Calculated properties

crystal	functional	remark	energy of the segregated solute minus that at its most stable site in bulk Rh [eV]
Cl migration along the Σ5 (310)[001] symmetric tilt grain boundary in fcc Rh	DFT-PBEsol	the same calculation in r2SCAN missed its lab check	-1.53